Sr2TiPbO6 (space group P4/mmm) | HSEsol | calculated band gap: 1.2 eV
Gd2La3Ir2 (space group C2/c) | PBE+U | largest spin moment on one atom: 7.020 μB
ordered InTe0.5Se0.5 (space group R3m) | PBE+D3(BJ) | bulk modulus: 25 GPa
3R-MoSSe (space group R3m) | GFN1-xTB (tight binding) (remark: doubtful: it relaxed to a cell whose proportions differ from the given one's by over 8%) | elastic constant C33: 80.44 GPa | elastic constant C44: 11.74 GPa | Poisson's ratio (Hill average): 0.262